Mg2Ge2PSb3 (C2) | DFT-HSE06 | density 4.283 g/cm³ | mean distance to the nearest neighbour 2.511 Å | lattice constant a 13.13 Å | lattice constant b 6.304 Å | lattice constant c 6.184 Å | β of the conventional cell 116.7 °